{"formula": "tetragonal (P42/nmc) Hf0.5Zr0.5O2 with Al on 6.25% of the cation sites and compensating vacancies on 1.56% of the O sites", "case": "stress-free, one quasi-random Hf15Zr15Al2O63 cell", "xc": "DFT (LDA)", "remark": "not checked against measurements", "computed band gap (counting any defect levels) [eV]": 4.1}
{"formula": "t-Hf0.5Zr0.5O2:B (P42/nmc) with 6.25% B on the cation sublattice and 1.56% charge-compensating V_O on the O sublattice", "case": "0 GPa, Hf15Zr15B2O63 quasirandom supercell, single configuration", "xc": "DFT (LDA)", "remark": "not checked against measurements; the tetragonal cell is distorted, and is tetragonal only on average", "computed band gap (counting any defect levels) [eV]": 4.0}
{"formula": "P42/nmc Zr:HfO2 (50% Zr on the cation sublattice, dopants filling adjacent (100) cation planes in sequence, indexed in the polar-phase cell)", "case": "no applied stress or strain, modeled with a Hf16Zr16O64 cell", "xc": "hybrid DFT (HSE06)", "computed band gap (counting any defect levels) [eV]": 5.9}
{"formula": "gallium- and lanthanum-codoped wurtzite AlN, with 12.5% and 12.5% of cation sites occupied, respectively", "case": "0 GPa, Al36Ga6La6N48 quasirandom supercell, single configuration", "xc": "DFT (LDA)", "remark": "the same calculation in HSE06 missed its lab check", "computed band gap (counting any defect levels) [eV]": 2.4}
{"formula": "calcium- and silicon-codoped wurtzite AlN, with 16.7% and 16.7% of cation sites occupied, respectively", "case": "(0001) film, 0% biaxial strain, one Al32Ca8Si8N48 SQS", "xc": "DFT (LDA)", "remark": "the same calculation in HSE06 missed its lab check", "computed band gap (counting any defect levels) [eV]": 2.6}
{"formula": "Ti-doped polar orthorhombic ZrO2 (Pca2₁) with Ti on 6.25% of cation sites", "case": "(001) film, -2% biaxial strain, Zr30Ti2O64 SQS cell, homogeneous polarization switching with polar and spacer layers interchanged", "xc": "HSE06 on r2SCAN+rVV10 geometries", "computed band gap (at the transition state) [eV]": 4.8}
{"formula": "monoclinic (P21/c) ZrO2 with Y on 6.25% of the cation sites and Nb on 6.25% of the cation sites", "case": "stress-free, one quasi-random Zr28Y2Nb2O64 cell", "xc": "hybrid DFT (HSE06)", "remark": "not checked against measurements", "computed band gap (counting any defect levels) [eV]": 4.7}
{"formula": "calcium- and silicon-codoped wurtzite AlN, with 8.33% and 8.33% of cation sites occupied, respectively", "case": "(0001) epitaxial film, biaxial strain of -2%, alloy modelled by one Al40Ca4Si4N48 SQS, spatially uniform P reversal passing through hexagonal BN-like layers", "xc": "HSE06 on r2SCAN+rVV10 geometries", "computed band gap (at the transition state) [eV]": 4.3}
{"formula": "polar o-HfO2 with 3.12% of the cations replaced by Ba and 1.56% of the O sites left vacant as compensation", "case": "(111) film, 0% biaxial strain, one Hf31BaO63 SQS", "xc": "HSE06 on r2SCAN+rVV10 geometries", "remark": "not checked against measurements", "computed band gap (counting any defect levels) [eV]": 5.6}
{"formula": "4H hexagonal BaCeO3", "case": "stress-free, space group P31c", "xc": "HSE06 on r2SCAN+rVV10 geometries", "remark": "not checked against measurements; the 4H hexagonal cell's phonons weren't tested", "computed band gap [eV]": 4.0}
{"formula": "magnesium- and silicon-codoped wurtzite AlN, with 8.33% and 8.33% of cation sites occupied, respectively", "case": "(0001) film, -1% biaxial strain, one Al40Mg4Si4N48 SQS", "xc": "DFT (PBEsol)", "remark": "the same calculation in HSE06 missed its lab check", "computed band gap (counting any defect levels) [eV]": 3.6}
{"formula": "polar o-Hf0.5Zr0.5O2 with 6.25% of the cations replaced by Mg and 3.12% of the O sites left vacant as compensation", "case": "(111) film, 0% biaxial strain, one Hf15Zr15Mg2O62 SQS", "xc": "HSE06 on r2SCAN+rVV10 geometries", "remark": "not checked against measurements", "computed band gap (counting any defect levels) [eV]": 5.4}
{"formula": "polar orthorhombic (Pca21) HfO2 with In on 3.12% of the cation sites and Ta on 3.12% of the cation sites", "case": "stress-free, one quasi-random Hf30InTaO64 cell, uniform polarization reversal with oxygen crossing the cation planes, through Pbcm", "xc": "HSE06 on r2SCAN+rVV10 geometries", "computed band gap (at the transition state) [eV]": 5.4}
{"formula": "m-phase HfO2 (P21/c) containing barium at 3.12% and niobium at 6.25% of all cations", "case": "0 GPa, Hf29Nb2BaO64 quasirandom supercell, single configuration", "xc": "DFT (r2SCAN)", "remark": "not checked against measurements", "computed band gap (counting any defect levels) [eV]": 3.1}
{"formula": "5-layer stack of GaS in AbbA BccB AbbA BccB AbbA stacking", "case": "anion positions in capital letters, lowest atomic plane first", "xc": "r2SCAN+rVV10", "remark": "not checked against measurements", "computed band gap [eV]": 2.0}
{"formula": "t-HfO2 (P42/nmc)", "case": "coherent with the (111) plane of the polar phase at -1% biaxial strain, in its own most stable orientation", "xc": "HSE06 on r2SCAN+rVV10 geometries", "remark": "not checked against measurements", "computed band gap [eV]": 6.3}
{"formula": "sphalerite-type GaN with In occupying 33.3% of the cation sublattice", "case": "0 GPa, Ga32In16N48 quasirandom supercell, single configuration", "xc": "r2SCAN+rVV10", "remark": "the same calculation in HSE06 missed its lab check", "computed band gap (counting any defect levels) [eV]": 1.1}
{"formula": "wurtzite-type AlN with scandium on 33.3% of the cation sites, filling adjoining basal planes sequentially", "case": "stress-free conditions, Al32Sc16N48 computational cell, 48 formula units reversing polarization by the lowest-barrier unconstrained path located", "xc": "HSE06 on r2SCAN+rVV10 geometries", "computed band gap (at the transition state) [eV]": 4.3}
{"formula": "single-layer BN stacked on polar single-layer Ga2Se3 with the α-In2Se3 structure", "case": "√7×√7 on √3×√3 cells, rotated by 11°, the polar layer strained to fit, the polar layer's dipole away from BN, which lies on its sixfold side", "xc": "HSE06 on r2SCAN+rVV10 geometries", "remark": "not checked against measurements", "computed band gap [eV]": 1.8}
{"formula": "monoclinic (P21/c) Hf0.5Zr0.5O2", "case": "clamped to the polar phase's (111) plane at +2% biaxial strain, in its own lowest orientation, one quasi-random Hf16Zr16O64 cell", "xc": "DFT (r2SCAN)", "remark": "not checked against measurements", "computed band gap [eV]": 4.5}
{"formula": "t-phase (P42/nmc) Hf0.25Zr0.75O2 with an uncompensated O-vacancy concentration of 6.25% of O sites", "case": "0 GPa, Zr24Hf8O60 quasirandom supercell, single configuration", "xc": "DFT (r2SCAN)", "remark": "not checked against measurements", "computed band gap (counting any defect levels) [eV]": 1.0}
{"formula": "anatase polymorph of TiO2 with 1 Ba and 2 Ta incorporated substitutionally at Ti sites for every 16 formula units", "case": "lowest-energy config. found, stress σ = 0, s.g. P1", "xc": "HSE06 on r2SCAN+rVV10 geometries", "remark": "not checked against measurements", "computed band gap [eV]": 3.3}
{"formula": "polar o-ZrO2 with 6.25% of the cations replaced by Sc and 1.56% of the O sites left vacant as compensation", "case": "(111) film, εxx = εyy = +3%, single SQS cell (Zr30Sc2O63), lowest unconstrained switching pathway found, 32 f.u. switched", "xc": "HSE06 on r2SCAN+rVV10 geometries", "remark": "the polar phase is strongly distorted", "computed band gap (at the transition state) [eV]": 5.2}
{"formula": "antipolar orthorhombic Pbca Hf0.5Zr0.5O2 with an aluminum cation fraction of 6.25% and a compensating oxygen-vacancy concentration of 1.56% of O sites", "case": "in-plane lattice fixed to the polar phase's (111) plane at +1% biaxial strain, most stable orientation of this phase, one Hf15Zr15Al2O63 special quasirandom structure", "xc": "HSE06 on r2SCAN+rVV10 geometries", "remark": "not checked against measurements", "computed band gap (counting any defect levels) [eV]": 5.4}